| formula | method | remark | activation energy for adatom hopping along the easiest direction [eV] |
|---|---|---|---|
| one adsorbed Ir atom on a (111)-oriented Ag substrate compressed by 1.5% along both in-plane directions | DFT (PBEsol) | not checked against measurements; functionals disagree on its spin | 0.067 |